With HSE06, we obtain for a $\mathrm{Au_{i}}$ center in diamond cubic silicon [Fd-3m] (defect charge of +1) (remark: from a small supercell, whose images affect the defect strongly; rough, as an atom is too loosely held to be harmonic) a k$_{stretch}$(Au–Si) for the 6 nearest Si atoms of 6.0 eV/Å².